First-principles data

EuB4O7 (Pmn2_1); DFT (r2SCAN); Js: 0.81 T
Na3Cr3TaSe8 (sodium chromium tantalum selenide) (R-3m); DFT (r2SCAN); Js: 0.35 T; spin polarization at the Fermi level: 100 %